Crystal & Space group & System & Method & Remark & Result \\
\hline
orthorhombic NbW2Pt2Al4 & C222 & at p = 4 GPa & optB86b-vdW & doubtful: the average over energy may be far from the value at the Fermi level itself, and can even change the other way & near-Fermi-level density of states (DOS, window half-width ≈ 0.2 eV) 0.689 states/eV per atom \\
hexagonal Mg4RhPdGe2 & P-6m2 & - & DFT (PBEsol) & - & near-Fermi-level density of states (DOS, window half-width ≈ 0.2 eV) 0.185 states/eV per atom \\
monoclinic C14H8Se2 & P21/c & - & HLE17 & - & conduction-band effective mass 2.75 mₑ \\
C4H12Cl2CoN20 & P4nc & at 8 GPa & HSE06 hybrid DFT & - & hole effective mass m_h* harmonically averaged over directions 1.028 mₑ; highest spin moment of any atom 0.888 Bohr magnetons \\